Simulation summary

amorphous Ga-Zn oxide (Ga:Zn = 2:1), O atom (of a hydroxyl; neighbours Ga at 1.89 Å (which has 4 O), Ga at 1.89 Å (4 O); H at 1.048 Å; 1.05 Å from the defect) at interstitial H (charge +1; as a hydroxyl; nearest metals Ga at 2.2 Å, Ga at 2.3 Å, Ga at 2.6 Å, Ga at 2.8 Å and Ga at 3.4 Å) by r2SCAN with half a core hole (remark: such values missed their lab check; a learned potential made the glass) => ΔE_onset (O K-edge XAS, relative to the same atom without the defect) 1.31 eV, O K-edge XANES centroid shift (same atom, with defect minus without) 1.28 eV
RuAl [Pm-3m], Cu-Cu pair (Cu on Ru's site), CsCl type structure, 108-site supercell by PBEsol on rescaled r2SCAN geometries (remark: not checked against measurements) => Eb of the most stable configuration found (Eb > 0 for attraction) 0.017 eV
gas-phase dissociative electron attachment e⁻ + TeH(NHtBu) → TeH + NHtBu⁻ by PBE0-D3(BJ)//ωB97X-D3(BJ) (remark: not checked against measurements) => thermodynamic energy threshold E_thr at 0 K 1.29 eV
Ni2Al3 [P-3m1], free-standing 0.47 nm diameter [10-10] nanowire, 9 atoms per repeat, as Al5Ni4 by PBEsol on rescaled r2SCAN geometries (remark: not checked against measurements; partly reconstructed from the ideal cut) => energy per atom relative to the bulk crystal at 0 K (excess atoms referenced to Ni metal) 1.486 eV atom⁻¹, excess energy normalised by nominal surface area (T = 0 K, extra atoms referred to nickel metal) 2.08 J m⁻²
tungsten [Pm-3n, #223], Y diffusing by the vacancy mechanism, on W's site, paired with a vacancy of W by DFT (r2SCAN) => Bader charge of Y in the lowest-energy configuration 1.46 e, μ(Y) in the lowest-energy state 0 Bohr magnetons, ground-state relaxation volume -0.4 Å³, nearest yttrium-tungsten separation in the lowest-energy state 2.72 Å
Si dangling bond back-bonded to three Si atoms near the HfO2/Si(001) interface, 0.6 Å into the Si from interface 1, the upper (001) face of Si against HfO2, total charge 0, reaction: Si• + HCl → Si-Cl + H by r2SCAN+rVV10 (remark: one path at one site in one model; the bonds that change differ from those named; not checked against measurements) => energy of the separated products relative to the separated reactants 1.17 eV
aqueous cleavage of the Si-O bond of Si(OH)2-O in the ring Si(OH)2O(SiH2O)4 (a cluster model of SiO2) by HF with HCl, 3 further explicit waters, etchant at 1 mol/L, its parts already together, associative path by ωB97M-V/SMD//B3LYP-D4 (remark: this method missed its lab check) => ΔE‡_elec(gas) contribution to ΔG‡ (25 °C) -53.9 kJ/mol, continuum solvation term of the activation Gibbs energy ΔG‡ at 25 °C 33.1 kJ/mol, zero-point vibrational energy (ZPVE) contribution to the Gibbs energy of activation at 25 °C 16.6 kJ/mol, thermal enthalpy component of the free energy barrier at 25 °C -1.5 kJ/mol, activation entropy term −TΔS‡ at 25 °C 61.5 kJ/mol
bare m-ZrO2(-111) surface, surface Zr atom (bonded to 6 O, and to Cl of the adsorbate; 1.3 Å below the adsorbate-free surface's top heavy atom) beside intact adsorbed AlMe2Cl, coverage 0.75 per nm² by PBEsol ΔSCF on r2SCAN+rVV10 geometries (remark: its lab check passed, but had no case like this; its calibration, in a metal, may not carry over; less sure for a transition metal in a compound) => Zr 3d5/2 binding energy (referenced to the vacuum level of the adsorbate-free surface, calibrated to one measured line) 186.48 eV
hexagonal lanthanum oxide [P-3m1, #164], pair made of F on the O site and Ge on the La site, charge +1, spin 1/2, on the O site with 6 La at a mean 2.73 Å, about Cs symmetry, nucleus: La with 7 O at 2.34 to 2.70 Å, 3.48 Å from the atom with the most spin by DD-PBE0 on HSE06 geometries (remark: this charge is never the stable one; the isotropic part lacks core polarization) => isotropic hyperfine constant a_iso of ¹³⁹La 16.1 MHz, anisotropic ¹³⁹La hyperfine coupling constant b (A∥ = a + 2b) 0.61 MHz
a-InGaZnO (In:Ga:Zn = 1:1:4), O atom (neighbours Zn at 1.96 Å (which has 4 O), In at 2.06 Å (3 O), In at 2.06 Å (4 O); 4.24 Å from the defect) at an O vacancy holding one H (charge 0; as H on metal; the missing O was bonded to 1 Ga and 2 Zn; nearest metals Ga at 1.9 Å, Zn at 2.0 Å, Zn at 2.3 Å, In at 2.8 Å and Zn at 3.5 Å) by DFT (r2SCAN) (remark: a learned potential made the glass; it may ionize in a larger cell; this form is never the stable one in HSE06) => site-projected s spin magnetisation (PAW sphere) 0.007 electrons, atomic p spin population (PAW sphere) 0.094 electrons
zinc-blende ZnS [F-43m], Se on S's site by DFT (r2SCAN) => selenium Bader net charge at a total defect charge of 0 -0.85 e
solid Tm(C2H12B2N)3(thf) (C2H12B2N has SMILES [BH3-][N+]([BH3-])(C)C), molecular crystal, space group P21/c, 4 formula units per primitive cell by rev-vdW-DF2 (remark: this method missed its lab check on differences between like compounds; melting and decomposition are ignored; this method overstates metal-organics' vapor pressures, on average over tenfold; this functional's sublimation energies depend on the pseudopotentials) => log10 of the vapor pressure in Pa at 25 °C -9.4, log10 of the vapor pressure in Pa at 200 °C 0.6, log10 of the vapor pressure in Pa at 250 °C 2.2, log10 of the vapor pressure in Pa at 300 °C 3.6, T_sub(P_vap = 1 Torr) 519 K
amorphous GaZnO_x (Ga/Zn = 1/5), O atom (neighbours Zn at 1.84 Å (which has 4 O), Zn at 1.92 Å (4 O), Zn at 1.92 Å (4 O)), defect-free, quenched sample 4, 1 eV broadening, energy scale calibrated to ZnO's measured peak by LAK with a full core hole on r2SCAN geometries (remark: not checked against measurements; a learned potential made the glass) => oxygen K-edge photoabsorption cross section at peak 1 of 4 0.75 Mb, peak absorption cross section at the oxygen K edge (2nd peak out of 4) 0.88 Mb, σ_abs at the 3rd of 4 O K-edge peaks 0.49 Mb, O K-edge absorption cross section at the 4th of 4 peaks 0.42 Mb
w-aluminum nitride, pair made of Mg on the Al site and a missing N atom, charge -1, spin 1/2, about Cs symmetry, nucleus: N with 4 Al at 1.87 to 1.91 Å, 4.87 Å from the atom with the most spin, mean of 2 alike by hybrid DFT (HSE06) => ¹⁴N isotropic hyperfine coupling constant 21.6 MHz, nitrogen-14 anisotropic hyperfine parameter (A∥ − a)/2 1.88 MHz, quadrupolar coupling constant CQ for nitrogen-14 -0.08 MHz, N↑ − N↓ in the atom's Voronoi cell 0.046 electrons, l = 0 projected spin population in the atom's PAW sphere 0.007 electrons, PAW-sphere p spin population of the atom 0.023 electrons
HF adsorbed on the Ir(100) surface by detailed balance with unit sticking on r2SCAN+rVV10//rev-vdW-DF2 (remark: the same calculation in rev-vdW-DF2 missed its lab check on binding energies) => lg(k_des/s⁻¹) at T = 200 °C 10.4, lg(k_des/s⁻¹) at T = 300 °C 10.7, lg(k_des/s⁻¹) at T = 400 °C 10.9
alpha-Al2O3 [R-3c], Ga on Al's site next to Y on Al's site, charge -1, spin 1/2, about C1 symmetry, nucleus: Y with 6 O at 2.03 to 2.34 Å, part of the defect, 2.75 Å from the atom with the most spin by PBEsol on HSE06 geometries (remark: this charge is never the stable one; the isotropic part lacks core polarization) => A_iso(⁸⁹Y) -17.9 MHz, ⁸⁹Y dipolar hyperfine coupling constant T (A∥ = A_iso + 2T) -1.69 MHz